r2SCAN+U run on PbMn2O6 (space group P-31m, #162) finished: gain of a spin spiral over the lowest collinear order = 0.7 meV per magnetic atom, twist of the spin spiral = 255 ° per nm, period of the spin spiral = 14 Å, angle from collinear of the spiral's nearest spins that turn = 86 °